Computed values

[hybrid DFT (HSE06)] c-BN, pair made of a Be substitutional on B and a C substitutional on N, charge -1, spin 1/2, about C3v symmetry, nucleus: N with 3 B at 1.53 Å and 1 Be at 1.63 Å, 2.76 Å from the atom with the most spin, mean of 3 alike: smallest-magnitude principal value of the ¹⁴N hyperfine tensor = 2.27 MHz, ¹⁴N HFC principal value Aii (second largest in magnitude) = 2.27 MHz, principal ¹⁴N hyperfine coupling constant of largest magnitude = 6.89 MHz, core-polarization correction to the ¹⁴N Fermi-contact hyperfine coupling = -1.20 MHz
[hybrid DFT (HSE06)] α-GaN, W substitutional on Ga, charge +1, spin 1, about C3v symmetry, nucleus: N with 4 Ga at 1.93 to 1.96 Å, 4.48 Å from the atom with the most spin, mean of 6 alike: smallest-magnitude principal value of the ¹⁴N hyperfine tensor = 0.51 MHz, ¹⁴N HFC principal value Aii (second largest in magnitude) = 0.54 MHz, principal ¹⁴N hyperfine coupling constant of largest magnitude = 0.84 MHz, core-polarization correction to the ¹⁴N Fermi-contact hyperfine coupling = -0.05 MHz
[hybrid DFT (HSE06)] β-Si3N4 (No. 176), pair made of a Mg substitutional on Si and a P substitutional on Si, charge 0, spin 1/2, about C1 symmetry, nucleus: N with 3 Si at 1.74 to 1.77 Å, 2.81 Å from the atom with the most spin: smallest-magnitude principal value of the ¹⁴N hyperfine tensor = 1.39 MHz, ¹⁴N HFC principal value Aii (second largest in magnitude) = 1.40 MHz, principal ¹⁴N hyperfine coupling constant of largest magnitude = 19.2 MHz, core-polarization correction to the ¹⁴N Fermi-contact hyperfine coupling = -5.76 MHz
[hybrid DFT (HSE06)] w-AlN, pair made of a Si substitutional on Al and a N self-interstitial, charge +1, spin 1/2, about Cs symmetry, nucleus: N with 1 N at 1.35 Å, 1 Si at 1.70 Å and 3 Al at 2.17 to 2.24 Å, part of the defect and with the most spin: smallest-magnitude principal value of the ¹⁴N hyperfine tensor = -9.09 MHz, ¹⁴N HFC principal value Aii (second largest in magnitude) = -9.75 MHz, principal ¹⁴N hyperfine coupling constant of largest magnitude = 67.3 MHz, core-polarization correction to the ¹⁴N Fermi-contact hyperfine coupling = -25.1 MHz
[hybrid DFT (HSE06)] ordered Hf0.5Zr0.5O2 (No. 7), pair made of a La substitutional on Zr and a N substitutional on O, polar orthorhombic phase, Hf and Zr in alternate (001) planes, charge +1, spin 1/2, on the O site with 2 Hf and 2 Zr at a mean 2.19 Å, about C1 symmetry, nucleus: N with 1 O at 1.35 Å, 1 Hf at 2.14 Å, 1 Zr at 2.17 Å and 1 La at 2.67 Å, part of the defect and with the most spin: smallest-magnitude principal value of the ¹⁴N hyperfine tensor = -9.41 MHz, ¹⁴N HFC principal value Aii (second largest in magnitude) = -11.9 MHz, principal ¹⁴N hyperfine coupling constant of largest magnitude = 96.1 MHz, core-polarization correction to the ¹⁴N Fermi-contact hyperfine coupling = -35.5 MHz
[hybrid DFT (HSE06)] monoclinic ZrO2 (P21/c), Ca on Zr's site next to N on O's site, charge +2, spin 1/2, on the O site with 3 Zr at a mean 2.09 Å, about C1 symmetry, nucleus: N with 2 O at 1.33 to 1.37 Å, 2 Zr at 2.48 to 2.58 Å and 1 Ca at 2.94 Å, part of the defect and with the most spin: smallest-magnitude principal value of the ¹⁴N hyperfine tensor = 0.41 MHz, ¹⁴N HFC principal value Aii (second largest in magnitude) = 1.99 MHz, principal ¹⁴N hyperfine coupling constant of largest magnitude = 122 MHz, core-polarization correction to the ¹⁴N Fermi-contact hyperfine coupling = -39.7 MHz
[hybrid DFT (HSE06)] rutile SnO2, pair made of an In substitutional on Sn and a N substitutional on O, charge +3, spin 1/2, about C1 symmetry, nucleus: N with 2 O at 1.34 to 1.36 Å and 1 In at 2.29 Å, part of the defect and with the most spin: smallest-magnitude principal value of the ¹⁴N hyperfine tensor = 2.49 MHz, ¹⁴N HFC principal value Aii (second largest in magnitude) = 4.26 MHz, principal ¹⁴N hyperfine coupling constant of largest magnitude = 115 MHz, core-polarization correction to the ¹⁴N Fermi-contact hyperfine coupling = -36.5 MHz
[hybrid DFT (HSE06)] sinoite (Si2N2O), Sc substitutional on Si, charge 0, spin 1/2, about C1 symmetry, nucleus: N with 2 Si at 1.66 to 1.68 Å and 1 Sc at 1.99 Å, 3.04 Å from the atom with the most spin: smallest-magnitude principal value of the ¹⁴N hyperfine tensor = 2.38 MHz, ¹⁴N HFC principal value Aii (second largest in magnitude) = 2.72 MHz, principal ¹⁴N hyperfine coupling constant of largest magnitude = 8.45 MHz, core-polarization correction to the ¹⁴N Fermi-contact hyperfine coupling = -1.88 MHz
[hybrid DFT (HSE06)] rutile GeO2, pair made of a N substitutional on O and a N substitutional on O, charge +1, spin 1/2, about C1 symmetry, nucleus: N with 1 N at 1.44 Å and 2 Ge at 1.92 to 1.93 Å, part of the defect and with the most spin (remark: this charge is never the stable one): smallest-magnitude principal value of the ¹⁴N hyperfine tensor = 0.59 MHz, ¹⁴N HFC principal value Aii (second largest in magnitude) = 2.01 MHz, principal ¹⁴N hyperfine coupling constant of largest magnitude = 113 MHz, core-polarization correction to the ¹⁴N Fermi-contact hyperfine coupling = -37.9 MHz
[hybrid DFT (HSE06)] cubic Y2O3, pair made of a N substitutional on O and a missing Y atom, charge -1, spin 1/2, on the Y site with 6 O at a mean 2.28 Å, about C1 symmetry, nucleus: N with 1 O at 1.38 Å and 2 Y at 2.41 to 2.55 Å, part of the defect and with the most spin (remark: this charge is never the stable one): smallest-magnitude principal value of the ¹⁴N hyperfine tensor = -3.86 MHz, ¹⁴N HFC principal value Aii (second largest in magnitude) = -7.61 MHz, principal ¹⁴N hyperfine coupling constant of largest magnitude = 100 MHz, core-polarization correction to the ¹⁴N Fermi-contact hyperfine coupling = -35.7 MHz